IGZO (space group P2/m), vacancy-lithium pair (V_O–Li_Zn), with its cations ordered, on the O site with 3 In + 1 Zn neighbours at a mean 2.12 Å, net spin 0 μB at charge +1 and 1 μB at charge 0, in a metastable form at charge +1
functional: DFT-r2SCAN
remark: one charge is never the lowest (negative U); one charge would lose its carrier to a band; such barriers missed their lab check, and real ones can be far lower
ΔEb for hole capture, q = 0 (classical, from potential energy curves along the configuration coordinate): 0.24 eV

stack of α-In2Se3 (fourfold side up), α-In2Se3 (fourfold side down) and α-In2Se3 (fourfold side down) (bottom to top) in AcBbA BaAcB AbBcA stacking, sites lettered from the bottom, anions in capitals
functional: DFT (LDA)
remark: not checked against measurements; rough, as the gap is nearly or fully closed; the LDA lacks long-range dispersion
Eb per interface: 10.68 meV/Å^2

gaseous Ru(PhEt)(cod), name: (1,5-cyclooctadiene)(ethylbenzene)ruthenium
functional: ωB97M-V//ωB97X-D3(BJ)
ruthenium 4d content of the orbital vacated by vertical electron removal: 82 %
carbon 2p content of the orbital vacated by vertical electron removal: 11 %
hydrogen 1s content of the orbital vacated by vertical electron removal: 4 %
r_rms (ionized orbital, vertical ionization): 1.4 angstrom

bare copper(111), reaction HfI4 → HfI3* + I* at a full inhibitor layer of 3-hexyne (bound by hexyne → C6H9* + ½ H2; 2.7 per nm²), 1.48 nm² cell
functional: rev-vdW-DF2//r2SCAN+rVV10
remark: not checked against measurements; the inhibitors move aside, over an unknown barrier
apparent barrier (transition state vs. separated reactants): -0.80 eV
reaction barrier from the adsorbed state: 0.24 eV
TS energy on the inhibited surface relative to that on the uninhibited surface, each at its best site: 1.17 eV
energy of the adsorbed products relative to the separated reactants: -0.88 eV

amorphous In-Ga-Zn-O (In:Ga:Zn = 3:2:1), Zn atom (neighbours O at 1.94, 2.04, 2.10 and 2.10 Å; nearest metal Ga at 2.81 Å; 3.31 Å from the defect) at an O vacancy holding one H (charge 0; as H on metal; the missing O was bonded to 2 In and 1 Ga; nearest metals Ga at 1.9 Å, In at 2.0 Å, In at 2.3 Å, Ga at 3.3 Å and Zn at 3.4 Å)
functional: LAK on r2SCAN geometries
remark: not checked against measurements; a learned potential made the glass; it may ionize in a larger cell; the isotropic part lacks core polarization; this form is never the stable one in HSE06
Fermi contact term a_iso for ⁶⁷Zn: 47.4 MHz
⁶⁷Zn hyperfine principal value (smallest in magnitude): 41.1 MHz
zinc-67 principal hyperfine parameter A of intermediate magnitude: 42.6 MHz
⁶⁷Zn hyperfine principal value (largest in magnitude): 58.6 MHz

Ru(CH2CHCHCH2)(CO)2(a) → Ru(CO)2(a) + CH2CHCHCH2(a) on the ruthenium (0001) surface
functional: harmonic transition-state theory on optB88-vdW//rev-vdW-DF2
remark: the same calculation in rev-vdW-DF2 missed its lab check on barriers; the saddle has no imaginary mode on a rigid slab
log10 of the forward rate constant in s⁻¹ at 200 °C: 9.1
log10 of the forward rate constant in s⁻¹ at 300 °C: 9.8
log10 of the forward rate constant in s⁻¹ at 400 °C: 10.2
log10 of the backward rate constant in site⁻¹ s⁻¹ at 300 °C and unit coverages: 8.4

bare AlN(10-10), band of the symmetric Si-C stretch of CH3 bonded to Si (mixed with the skeletal bend at Al bonded to four N; one mode per cell) at the reacting site after the step SiMe3(NMe2) → SiMe3* + NMe2*, 0.9 nm² cell
functional: rev-vdW-DF2
remark: not checked against measurements; the product may have lower forms
IR intensity per cell from the dynamic dipole normal to the surface: 7.7 km/mol

6-atom magnesium cluster on the (111) surface of silicon, each top Si atom capped by one H, lowest heaped or upright form
functional: r2SCAN+rVV10
minimum Mg–Mg distance within the cluster: 2.89 angstrom
shortest bond length to surface H: 2.16 angstrom
Hirshfeld net spin population N↑ − N↓ of the cluster: 0.0 μB
E_adh, frozen free-cluster reference (positive = bound): 0.91 eV

m-hafnium dioxide, tantalum interstitial, net spin 1 μB at charge +2 and 0 μB at charge +1
functional: DFT-r2SCAN
remark: the host also self-traps holes; such barriers missed their lab check, and real ones can be far lower
Marcus-theory energy barrier to hole capture, initial charge +1: 2.37 eV

gaseous MeSO3H, name: methanesulfonic acid
functional: B2GP-PLYP-D3(BJ)//ωB97X-D3(BJ)
vertical ionisation energy (VIE): 11.93 eV
adiabatic IP: 10.90 eV

reaction Ta((CH3)3CN)(NH)* → Ta((CH3)3CN)N* + H* on N-terminated ε-TaN(10-11)
functional: RPBE//rev-vdW-DF2
remark: this method puts whole depositions too far uphill
reaction energy E_rxn, non-interacting separate adsorbates: -0.54 eV

gas-phase dissociative electron attachment e⁻ + Ru(NMe2) → Ru⁻ + NMe2
functional: PBE0-D3(BJ)//ωB97X-D3(BJ)
remark: not checked against measurements; an atom's spin-orbit lowering may be too small
reaction threshold energy from thermochemistry at 0 K: 1.42 eV

SiO2 film on the Si(001) substrate, Si atom (bonded to 3 O at 1.62 to 1.63 Å and 1 Si at 2.40 Å; 1.3 Å from the defect's centre; 2.4 Å into the amorphous SiO2 from the interface) at an O vacancy (charge 0; 1.4 Å into the amorphous SiO2 from the interface) in a stack
functional: r2SCAN ΔSCF on HSE06 geometries
remark: atoms' shifts narrowly missed their lab check; one small model of the interface; the frozen core made Si's shifts 12% too large in test molecules
EB(Si 2p, with defect) − EB(Si 2p, same atom without defect): -0.90 eV

I⁻ + CHCl⁺ ion-pair channel of gas-phase CHClI under electron impact
functional: ωB97M-V//ωB97X-D3(BJ)
remark: not checked against measurements
reaction threshold energy from thermochemistry at 0 K: 8.46 eV

bond scission of adsorbed CHCC that gives CH* and C2* on the Al-terminated (110) surface of Al3Ti
functional: RPBE//rev-vdW-DF2
remark: not checked against measurements
reaction energy E_rxn, non-interacting separate adsorbates: 0.91 eV

antipolar Pbca-HfO2 with 12.5% of the host cations replaced by indium and 12.5% by tantalum, stress-free, one quasi-random Hf24In4Ta4O64 cell
functional: DFT (LDA)
remark: not checked against measurements
energy referenced to the polar Pca21 structure: -17.0 meV per formula unit

amorphous In-Ga-Zn oxide (In:Ga:Zn = 2:1:3), In atom (neighbours O at 2.08, 2.08, 2.12, 2.15 and 2.33 Å; nearest metal Ga at 3.00 Å; 4.99 Å from the defect) at an O vacancy (charge +1; the missing O was bonded to 1 In and 2 Zn; nearest metals Zn at 1.5 Å, In at 2.0 Å, Zn at 2.6 Å, Zn at 3.3 Å and Zn at 3.4 Å)
functional: LAK on r2SCAN geometries
remark: a learned potential made the glass; it may ionize in a larger cell; this form is never the stable one in HSE06
s-projected atomic spin population (PAW sphere): 0.003 electrons
p spin population ρp inside the atom's PAW sphere: 0.001 electrons
on-site d spin population (PAW sphere): 0.000 electrons

amorphous SiO2 with 4.1 OH per nm², tricarbonyl(trimethylenemethane)ruthenium adsorbed on a full inhibitor layer of butyltrihydroxysilane (bound by Si(nBu)(OH)3 + H* → SiC4H11O2* + H2O; 2.8 per nm²), less one molecule per cell,, 1.45 nm² cell
functional: rev-vdW-DF2//r2SCAN+rVV10
remark: not checked against measurements; one patch of a glass that a learned potential made; the slab has a lower form
molecular adsorption energy (negative if bound): -0.56 eV

SiHI3* dissociation into SiI3* and H* on the Si-terminated C49-TiSi2(021) surface (a < c < b)
functional: harmonic transition-state theory on r2SCAN+rVV10//rev-vdW-DF2
remark: the same calculation in rev-vdW-DF2 missed its lab check on barriers; the surface itself rearranges; an adsorbate has partly split
log10 of the backward rate constant in site⁻¹ s⁻¹ at 300 °C and unit coverages: 1.8

the aqueous cleavage of the Zr-O bond of Zr(OH)3-OZr(OH)3 (a cluster model of ZrO2) by HF with H3O⁺, 3 further explicit waters, etchant at 1 mol/L, its parts already together, a path on which the metal first binds the new group
functional: PBE0-D3(BJ)/SMD//B3LYP-D4
remark: this method missed its lab check; includes the metal's uptake of water; the metal may hold too few waters; forms with a further bridge, which can be much lower, were left out
G_rel of the reactant complex (RC) at 25 °C, with the infinitely separated reactants set to zero: -99.9 kJ mol⁻¹
relative Gibbs energy of TS1 (Zr-F formation, 25 °C, separated reactants taken as zero): -71.6 kJ mol⁻¹
G(intermediate) − G(separated reactants) at 25 °C (bond intact, new non-aqua ligand on the metal): -145.0 kJ mol⁻¹
ΔG(isolated reactants → transition state 2) for cleavage of the Zr–O bond at 25 °C: -102.3 kJ mol⁻¹
ΔGPC relative to isolated reactants (T = 25 °C): -111.6 kJ mol⁻¹

loss of one H atom from adsorbed NH3 to the Mo(110) surface, leaving NH2* and H*, at an oxygen precoverage of 8.0 atoms per nm², 1.12 nm² cell
functional: rev-vdW-DF2
remark: not checked against measurements
reaction energy E_rxn, non-interacting separate adsorbates: -0.33 eV

Y replacing a host Hf atom at the head-to-tail 90° domain wall lying in the (011) plane of orthorhombic HfO2 (Pca2_1, No. 29), a twin that exchanges b and c, by the operation (a,c,b), charge -1, defect at (0.5, 0.5, 0) of the non-polar parent's cell, one defect per 74 Å² of wall, wall moving with oxygen staying in its cation tetrahedron
functional: r2SCAN on r2SCAN+rVV10 geometries
remark: not checked against measurements
total barrier to moving the same area of domain wall with no defect present: 0.064 eV

step in which adsorbed MoF5 and adsorbed SiCl3 react to give adsorbed MoF4 and adsorbed SiCl3F on Si-terminated tetragonal MoSi2(112)
functional: RPBE//rev-vdW-DF2
remark: a lower path, on which other bonds change too, may exist; further bonds break past the saddle
transition-state energy relative to the separately adsorbed reactants: 1.30 eV

amorphous In-Ga-Zn oxide (In:Ga:Zn = 1:3:6), O atom (bonded to 1 In, 1 Ga and 1 Zn; 2.86 Å from the defect) at an O vacancy holding one H (charge -1; as H on metal; the missing O was bonded to 1 Ga and 3 Zn; nearest metals Ga at 1.7 Å, Zn at 2.0 Å, Zn at 2.7 Å, Zn at 3.1 Å and Zn at 3.2 Å)
functional: LAK on r2SCAN geometries
remark: such values missed their lab check; a learned potential made the glass; it may ionize in a larger cell; metals trap two of the electrons, and in HSE06 such forms are almost never as stable as charge +1
¹⁷O C_Q: 5.05 MHz